First-principles data

r2SCAN gives orthorhombic ScReB4 (Cmmm) a density of 7.88 g/cm³, an energy above competing phases of 83 meV/atom, a cohesive energy of 6.63 eV/atom and a states at Fermi level of 0.30 per eV per atom.

r2SCAN predicts that rhombohedral Cs2BiReO6 (R3m) has a calculated band gap of 2.75 eV.